amorphous InGaZnO$_{4}$ generated with a cooling rate of 270 K/ps, In atom (bonded to 5 O at 2.05 to 2.32 Å), pristine structure from quench run 6 by r2SCAN (remark: such values missed their lab check, which had only other elements; a learned potential made the glass) -> ¹¹⁵In C_Q -253 MHz, η$_{Q}$ 0.72